compound  case  theory  remark  result
gas-phase reaction SiH3Me + H2O → SiH2Me(OH) + H2  -  CCSD(T)//PBE0-D3(BJ)  not checked against measurements; the barrier from the reactants' complex may be much higher  activation enthalpy at 298 K (one step, from separated reactants) 159.1 kJ/mol
the gas-phase reaction InMe2(OiPr) → InHMe2 + Me2CO  -  CCSD(T)//PBE0-D3(BJ)  not checked against measurements  activation enthalpy at 298 K (one step) 103.5 kJ/mol
gas-phase reaction HfCl4 + HF → HfFCl3 + HCl  -  ωB97M(2)//PBE0-D3(BJ)  not checked against measurements; the reactants first form a complex; the barrier from the reactants' complex may be much higher  activation enthalpy at 298 K (one step, from separated reactants) 3.7 kJ/mol
gas-phase addition Mo((CH3)3CN)2(N(CH3)2)2 + NH3 → Mo((CH3)3CNH)((CH3)3CN)(N(CH3)2)2(NH2)  -  PBE0-D3(BJ)//ωB97X-D3(BJ)  not checked against measurements  activation enthalpy at 298 K (from separated reactants, singlet path) 95.1 kJ/mol
gas-phase reaction Ti(C5Me5)(OiPr)3 → Ti(C5Me5)H(OiPr)2 + Me2CO  -  r2SCAN-D4//PBE0-D3(BJ)  not checked against measurements  activation enthalpy at 298 K (one step) 206.4 kJ/mol
gas-phase reaction Al(nPr)3 → AlH(nPr)2 + propene  -  ωB97M-V//PBE0-D3(BJ)  this method missed its lab check  activation enthalpy at 298 K (one step) 118.3 kJ/mol; Gibbs energy of activation at 298 K and 1 bar (one step) 118 kJ/mol; Gibbs energy of activation at 500 K and 1 bar (one step) 117 kJ/mol; Gibbs energy of activation at 700 K and 1 bar (one step) 116 kJ/mol
gas-phase reaction Al(C2H5)Br2 → AlHBr2 + C2H4  -  ωB97M-V//PBE0-D3(BJ)  this method missed its lab check on main-group barriers  activation enthalpy at 298 K (one step) 151.6 kJ/mol
the gas-phase reaction SnEt4 + H2S → SnEt3(SH) + C2H6  -  r2SCAN-D4//PBE0-D3(BJ)  not checked against measurements; the barrier from the reactants' complex may be much higher  activation enthalpy at 298 K (one step, from separated reactants) 110.3 kJ/mol
gas-phase ligand-exchange reaction SiH(CH3)3 + Al(CH3)3 → Si(CH3)4 + AlH(CH3)2  -  PBE0-D3(BJ)//ωB97X-D3(BJ)  not checked against measurements  activation enthalpy at 298 K (from separated reactants, singlet path) 78.9 kJ/mol
gas-phase reaction Ge(dmap)2 + H2O → Ge(OH)(dmap) + Hdmap  dmap: 1-dimethylamino-2-propoxo  CCSD(T)//PBE0-D3(BJ)  not checked against measurements; the barrier from the reactants' complex may be much higher  activation enthalpy at 298 K (one step, from separated reactants) 62.6 kJ/mol
gas-phase reaction Sb(OMe)3 + NH3 → Sb(NH2)(OMe)2 + MeOH  -  ωB97M-V//PBE0-D3(BJ)  not checked against measurements; the barrier from the reactants' complex may be much higher  activation enthalpy at 298 K (one step, from separated reactants) 52.5 kJ/mol; Gibbs energy of activation at 298 K and 1 bar (one step, from separated reactants) 100 kJ/mol; Gibbs energy of activation at 500 K and 1 bar (one step, from separated reactants) 133 kJ/mol; Gibbs energy of activation at 700 K and 1 bar (one step, from separated reactants) 165 kJ/mol
gas-phase oxidative addition Ru(CH3)Cp(CO) + SiH2Cl2 → Ru(SiH2Cl)(CH3)CpCl(CO)  -  r2SCAN-D4//ωB97X-D3(BJ)  the same calculation in ωB97M-V missed its lab check on activation energies; part of the path wasn't followed, so the barrier may be higher  activation enthalpy at 298 K (from separated reactants, singlet path) -53.2 kJ/mol
the gas-phase reaction V(NEt2)4 → VH(NEt2)3 + EtN=CHMe  -  r2SCAN-D4//PBE0-D3(BJ)  not checked against measurements  activation enthalpy at 298 K (one step) 194.3 kJ/mol
gas-phase reaction HF + cyclo[OSiH2OSiH2OSiH2OSiH2] → HOSiH2OSiH2OSiH2OSiH2F  second reactant: a molecular model of a siloxane ring of four Si; surface modeled: silica  ωB97M-V//ωB97X-D3(BJ)  not checked against measurements  activation enthalpy at 298 K (from separated reactants, singlet path) 63.5 kJ/mol
gas-phase reaction In(NEtMe)3 + NH3 → In(NH2)(NEtMe)2 + HNEtMe  -  r2SCAN-D4//PBE0-D3(BJ)  not checked against measurements; the saddle lies below the separated products; the reactants first form a complex; the barrier from the reactants' complex may be much higher  activation enthalpy at 298 K (one step, from separated reactants) -42.9 kJ/mol
vapor-phase conversion of RhH(CO)3 into RhH2(OH)(CO)3 via H2O oxidative addition  -  PBE0-D3(BJ)//ωB97X-D3(BJ)  the same calculation in ωB97M-V missed its lab check on activation energies  activation enthalpy at 298 K (from separated reactants, singlet path) 160.2 kJ/mol
gas-phase reaction Mo(OiPr)6 → MoH(OiPr)5 + Me2CO  -  ωB97M(2)//PBE0-D3(BJ)  not checked against measurements  activation enthalpy at 298 K (one step) 177.7 kJ/mol
the gas-phase reaction Si(iPr)Cl3 → SiHCl3 + propene  -  ωB97M(2)//PBE0-D3(BJ)  not checked against measurements  activation enthalpy at 298 K (one step) 350.2 kJ/mol
gas-phase reaction SiH3(NSi2H6) + H2O → SiH3(OH) + disilazane  NSi2H6: disilylamido  CCSD(T)//PBE0-D3(BJ)  not checked against measurements; the barrier from the reactants' complex may be much higher  activation enthalpy at 298 K (one step, from separated reactants) 114.1 kJ/mol
gas-phase reaction Ca(iPr-amd)2 + H2O → Ca(OH)(iPr-amd) + HiPr-amd  iPr-amd: N,N'-diisopropylacetamidinato  ωB97M-V//PBE0-D3(BJ)  not checked against measurements; the saddle lies below the separated products; the reactants first form a complex; the barrier from the reactants' complex may be much higher  activation enthalpy at 298 K (one step, from separated reactants) -69.7 kJ/mol; Gibbs energy of activation at 298 K and 1 bar (one step, from separated reactants) -18 kJ/mol; Gibbs energy of activation at 500 K and 1 bar (one step, from separated reactants) 18 kJ/mol; Gibbs energy of activation at 700 K and 1 bar (one step, from separated reactants) 53 kJ/mol
O-transfer channel of the gas-phase RhCl(PF3) + N2O reaction leading to RhOCl(PF3) + N2  -  r2SCAN-D4//ωB97X-D3(BJ)  the same calculation in ωB97M-V missed its lab check on activation energies  activation enthalpy at 298 K (from separated reactants, triplet path) 34.0 kJ/mol
gas-phase reaction SiH3N(CH3)2 → SiHN(CH3)2 + H2  -  r2SCAN+rVV10//PBE0-D3(BJ)  the same calculation in ωB97M-V missed its lab check on main-group barriers  activation enthalpy at 298 K (one step) 237.1 kJ/mol
gas-phase reaction PH2(OtBu) → PH2(OH) + Me2C=CH2  -  CCSD(T)//PBE0-D3(BJ)  not checked against measurements  activation enthalpy at 298 K (one step) 231.6 kJ/mol
gas-phase reaction H2O + SiCl(OSiH3)3 → HCl + Si(OH)(OSiH3)3  second reactant: a molecular model of a chloride; surface modeled: silica  CCSD(T)//ωB97X-D3(BJ)  not checked against measurements  activation enthalpy at 298 K (from separated reactants, singlet path) 73.9 kJ/mol
gas-phase addition of H2 to MoOCl3 to form MoH(OH)Cl3  -  PW6B95-D3(BJ)//ωB97X-D3(BJ)  not checked against measurements  activation enthalpy at 298 K (from separated reactants, doublet path) 160.3 kJ/mol
gas-phase reaction SnBr4 + H2S → SnBr3(SH) + HBr  -  CCSD(T)//PBE0-D3(BJ)  not checked against measurements; the barrier from the reactants' complex may be much higher  activation enthalpy at 298 K (one step, from separated reactants) 90.8 kJ/mol
gas-phase reaction PtMe2(cod) + HF → PtMeF(cod) + CH4  cod: 1,5-cyclooctadiene  ωB97M(2)//PBE0-D3(BJ)  not checked against measurements; the barrier from the reactants' complex may be much higher  activation enthalpy at 298 K (one step, from separated reactants) 83.0 kJ/mol
gas-phase reaction Hf(NHtBu)(NMe2)3 → Hf(NH2)(NMe2)3 + Me2C=CH2  -  CCSD(T)//PBE0-D3(BJ)  not checked against measurements  activation enthalpy at 298 K (one step) 292.2 kJ/mol
gas-phase reaction SiH3Cl + HF → SiH2FCl + H2  -  r2SCAN-D4//PBE0-D3(BJ)  not checked against measurements; the barrier from the reactants' complex may be much higher  activation enthalpy at 298 K (one step, from separated reactants) 96.1 kJ/mol
gas-phase ligand-exchange reaction BCl3 + Al(C2H5)3 → BCl2CH2CH3 + Al(C2H5)2Cl  -  r2SCAN-D4//ωB97X-D3(BJ)  not checked against measurements  activation enthalpy at 298 K (from separated reactants, singlet path) -8.5 kJ/mol
gas-phase oxidative addition Ir(acac)(CO) + N2H4 → Ir(acac)(NH2)2(CO)  acac: acetylacetonate  PBE0-D3(BJ)//ωB97X-D3(BJ)  the same calculation in ωB97M-V missed its lab check on activation energies; spin-contaminated  activation enthalpy at 298 K (from separated reactants, singlet path) -0.8 kJ/mol
gas-phase reaction SnMe3(OtBu) → SnMe3(OH) + Me2C=CH2  -  ωB97M-V//PBE0-D3(BJ)  not checked against measurements  activation enthalpy at 298 K (one step) 250.2 kJ/mol; Gibbs energy of activation at 298 K and 1 bar (one step) 246 kJ/mol; Gibbs energy of activation at 500 K and 1 bar (one step) 245 kJ/mol; Gibbs energy of activation at 700 K and 1 bar (one step) 243 kJ/mol